Simulation summary

r2SCAN meta-GGA predicts that CsCdAs (P4/nmm) (remark: without LO-TO splitting) has a highest optical phonon frequency at Γ of 167 1/cm.
HSE06 hybrid DFT predicts that Sr2RhZn (R3m) has an atomic volume of 33.0 Å^3/atom.